Calculated properties

## Hf2Zr2CN (Cmmm)
PET-OMAD-S (machine-learned potential) results
E_f: -1.06 eV per atom